Task: estimate the PBE result for ClNaO₄ (P3₁21).
Answer: calculated density 2.30 g cm⁻³, formation energy ΔEcp relative to the most competing phases 71 meV atom⁻¹ and cohesive energy Ec 3.05 eV per atom
Experimentally, ClNaO4 (Cmcm) has a density of 2.52 g/cm³ (298 K) and a cohesive energy of 2.818 eV per atom.

Q: What does r²SCAN+rVV10 give for Cu₃KTe₂ (C2/m)?
A: The calculated density is 5.90 g cm⁻³, the formation energy ΔEcp relative to the most competing phases is 25 meV atom⁻¹ and the cohesive energy Ec is 3.44 eV per atom.

Q: What does PBE give for Cu₂O₄Tl (I4₁/a)?
A: The calculated density is 8.19 g cm⁻³, the formation energy ΔEcp relative to the most competing phases is 2 meV atom⁻¹, the cohesive energy Ec is 3.64 eV per atom and the D(EF) is 0.48 per eV per atom.

Task: estimate the r2SCAN result for Cd₂Rh₂Tl (P4/mmm).
Answer: calculated density 10.82 g cm⁻³, formation energy ΔEcp relative to the most competing phases 45 meV atom⁻¹, cohesive energy Ec 3.12 eV per atom and D(EF) 0.41 per eV per atom

Q: What does r2SCAN give for delafossite-type CuNdO₂?
A: The calculated density is 5.78 g cm⁻³ and the formation energy ΔEcp relative to the most competing phases is 38 meV atom⁻¹.

Task: estimate the PBEsol result for LiMnNaO₂ (I2₁2₁2₁).
Answer: calculated density 3.42 g cm⁻³

Task: estimate the r2SCAN result for KGeH3 (P21/m).
Answer: calculated density 2.27 g cm⁻³, formation energy ΔEcp relative to the most competing phases -29 meV atom⁻¹ and cohesive energy Ec 2.53 eV per atom

Task: estimate the r²SCAN+D3 result for Br₄ISi₂ (P1̄).
Answer: calculated density 3.34 g cm⁻³